Computed values

| Compound | Space group | Case | Theory | Remark | Result |
|---|---|---|---|---|---|
| NiV$_2$O$_6$ | C2/c, monoclinic | (1 1 -1) surface plane, top layer O, then V | r2SCAN+U | - | surface energy 0.6 J m-2 |
| BaCaSiS$_4$ | P2$_1$/m, monoclinic | (0 0 1) surface plane, top layer Ba, then S | r2SCAN+rVV10 | - | out-of-plane displacement of outer barium atoms (positive away from the slab centre) -0.30 angstrom |
| Ca2V3O8 | C2/m | (100) surface, ending in Ca over 4 O | r2SCAN+U | - | local moment on the vanadium atoms nearest the surface 0.79 μB |
| Tm3Os | Pnma | (001) surface, ending in Os over Tm | r²SCAN | - | surface energy 1.5 J m-2 |
| SrFe(AsO$_4$)$_2$ | C2/m, monoclinic | (1 0 0) surface plane, top layer O, then O and As | r2SCAN+U | - | surface energy 0.6 J m-2 |
| β-AgVO$_3$ | Cm, monoclinic | (1 0 0) surface plane, top layer half a layer of Ag, then O, from the bulk band edges | r²SCAN | - | ionization potential (IP) 6.7 eV |
| Ni$_2$FeO$_4$ | Fd-3m, cubic | (1 0 0) surface plane, top layer half a layer of Fe, then Ni$_2$O$_4$ | r²SCAN | - | surface energy 1.4 J m-2 |
| NbS$_3$-I | P-1, triclinic | (1 0 0) surface plane, top layer S, then S and Nb, from the bulk band edges | HSE06 | - | conduction band minimum below the vacuum level 4.0 eV |
| β-Si$_3$N$_4$ | P6$_3$/m, hexagonal | interstitial silver (Ag$_{i}$) diffusion, singly positive | r²SCAN | - | ΔE$_m$ ([0 0 1] direction) 0.07 eV |
| monoclinic HfO$_2$ | P2$_1$/c, monoclinic | nitrogen dopant on an oxygen site neighboring a tin dopant on a hafnium site (N$_{O}$–Sn$_{Hf}$) | PBE0 | - | pairing energy for N$_{O}^{4+}$ + Sn$_{Hf}^{0}$ ⇌ (N$_{O}$–Sn$_{Hf}$)$^{4+}$ (energy cost of separating the pair) 0.09 eV; pairing energy for N$_{O}^{2+}$ + Sn$_{Hf}^{0}$ ⇌ (N$_{O}$–Sn$_{Hf}$)$^{2+}$ (energy cost of separating the pair) 0.31 eV; pairing energy for N$_{O}^{+}$ + Sn$_{Hf}^{0}$ ⇌ (N$_{O}$–Sn$_{Hf}$)$^{+}$ (energy cost of separating the pair) 0.43 eV; pairing energy for N$_{O}^{-}$ + Sn$_{Hf}^{0}$ ⇌ (N$_{O}$–Sn$_{Hf}$)$^{-}$ (energy cost of separating the pair) 0.33 eV |
| Cu$_2$HgSnSe$_3$S | Cm, monoclinic | interstitial hydrogen (H$_{i}$), in the growth that favours it most | r2SCAN with HSE06 band edges | - | formation energy with the Fermi level at midgap 1.07 eV |
| PNF$_2$ | Cmc2$_1$, orthorhombic | interstitial lithium (Li$_{i}$), in the growth that favours it most | r2SCAN+rVV10 with HSE06 band edges | further charges may be stable | charge-state +1 formation energy (E$_F$ at the VB maximum) -1.04 eV |
| zinc-blende ZnSe | - | interstitial titanium (Ti$_{i}$) diffusion, singly positive, unpaired electrons: 3 | HSE06 | The search reached its limit of time before it had tried every likely hop, so a lower path is likelier than usual; If the spin changes on the way, to 1 unpaired electrons, the barrier in r2SCAN could be as low as 1.28 eV; In earlier runs, with structures that HSE06 relaxed itself, its barrier was 1.68 eV, so r2SCAN's may not suit this or the later methods; this method missed its lab check | three-dimensional diffusion barrier 1.50 eV |
| LaY$_4$In$_5$ | P4/mmm, tetragonal | (0 0 1) surface plane, top layer In, then Y, In, Y, In and Y | r²SCAN | - | work function 4.0 eV |
| (101) Ag2NdGe2 surface | I4/mmm, no. 139 | a half-occupied layer of Nd termination above Ag | r²SCAN | - | surface energy 1.2 J m-2 |
| Ga2TiO5 | Cmcm | (011) surface, ending in half a plane of O over GaTiO, from the bulk band edges | HSE06 | - | ionization potential (IP) 8.0 eV |
| C13H13AgN4O3S | P-1 | (-111) surface, ending in half a plane of H over CH | r2SCAN+rVV10 | - | out-of-plane displacement of outer hydrogen atoms (positive away from the slab centre) -0.01 angstrom |
| LaPd0.5Ni0.5Ge2 | Cmcm | random alloy | r²SCAN | - | cell volume per atom 20 Å^3/atom |
| Ag$_3$Hg$_2$In$_3$Te$_8$ | P-4, tetragonal | (0 0 1) surface plane, top layer half a layer of Hg, then 2 Te, from the bulk band edges | r2SCAN+rVV10 | - | conduction band minimum below the vacuum level 4.6 eV |
| Pb$_x$Ge$_{1-x}$Te (x = 0.114) | Fm-3m, cubic | random alloy | r2SCAN+rVV10 | The cell didn't keep the structure that is given, since the atoms of one kind of site moved 0.17 Å together, so its values are those of a distorted form | cell volume per atom 28 Å^3/atom |
| Y$_3$Au$_3$Sb$_4$ | I-43d, cubic | interstitial yttrium (Y$_{i}$) | r2SCAN with HSE06 band edges | - | N$_{unpaired}$ (q = +3) 2; N$_{unpaired}$ (q = 0) 1 |
| LaB$_2$C$_2$ | P4/mbm, tetragonal | (0 0 1) surface plane, top layer B$_2$C$_2$, then La | r²SCAN | - | work function 5.8 eV |
| α-Al2O3 | R-3c | C on Al's site next to Cl on O's site | r²SCAN | C_Al–Cl_O(-2) can rearrange into a lower defect; C_Al–Cl_O(-2) has rearranged away from the named sites; C_Al–Cl_O(-3) has rearranged away from the named sites; C_Al–Cl_O can rearrange into a lower defect | (2−/3−) CTL above the VBM 5.52 eV |
| Y6Se5 | C2/m | (001) surface, ending in half a plane of Se over 3 Y | r2SCAN+rVV10 | - | mean in-plane tensile surface stress 1.4 N/m |
| rock-salt MgO | - | oxygen vacancy defect neighboring interstitial hydrogen (Vac$_{O}$–H$_{i}$) | r²SCAN | - | metastable (3+/2+) CTL above the VBM 1.37 eV |
| FeIn(BO$_3$)$_2$ | R-3, rhombohedral | (10-14) surface plane, top layer O, then O and FeInB$_2$O$_2$, from the bulk band edges | r2SCAN+U | - | conduction band minimum below the vacuum level 5.0 eV |
| ZrSnF$_6$ | P2/c, monoclinic | antisite tin on the zirconium sublattice (Sn$_{Zr}$) | r2SCAN+rVV10 with HSE06 band edges | further charges may be stable | zero-phonon line energy E$_{ZPL}$ for capture of an electron by the defect with charge -1 2.67 eV; relaxation energy E$_{rel}$ (electron capture, initial charge -1) 1.73 eV; avg. phonon energy (e⁻ capture at q = -1) 48 meV; HR factor S, lower limit (e⁻ capture, charge state -1) 35.8; classical nonradiative multiphonon (NMP) barrier for electron capture in charge state -1 0.13 eV; emission maximum assuming radiative electron capture by a center of charge -1 0.94 eV |
| wurtzite InP | P63mc | O on P's site | DD-RSH-CAM | - | (+/0) CTL above the VBM 1.15 eV; (+/0) CTL below the CBM 0.40 eV; (0/−) CTL above the VBM 1.48 eV; (0/−) CTL below the CBM 0.06 eV |
| Y$_3$Pt | Pnma, orthorhombic | (0 1 0) surface plane, top layer Y, then YPt | r²SCAN | - | work function 2.9 eV |
| Sr$_3$SiO$_5$ | P4/ncc, tetragonal | (1 0 1) surface plane, top layer half a layer of O, then O | r²SCAN | - | surface energy 1.0 J m-2 |
| HP2-SiS$_2$ | P2$_1$/c, monoclinic | interstitial sulfur (S$_{i}$) | r2SCAN with HSE06 band edges | - | zero-phonon line energy E$_{ZPL}$ for capture of an electron by the defect with charge +1 3.19 eV; relaxation energy E$_{rel}$ (electron capture, initial charge +1) 0.62 eV; avg. phonon energy (e⁻ capture at q = +1) 39 meV; HR factor S, lower limit (e⁻ capture, charge state +1) 15.8; classical nonradiative multiphonon (NMP) barrier for electron capture in charge state +1 2.68 eV; emission maximum assuming radiative electron capture by a center of charge +1 2.57 eV |
| SeO$_2$ | P2$_1$2$_1$2$_1$, orthorhombic | (0 1 1) surface plane, top layer O, then Se, O and O | r2SCAN+rVV10 | - | surface energy 0.3 J m-2 |